DFT results

Formula  Symmetry  Method  ΔHf [eV/atom]  measured
Ta3Si  Cmcm  DFT (r2SCAN)  -0.3  Ta3Si (P42/n): formation enthalpy = -154 kJ/mol (298 K)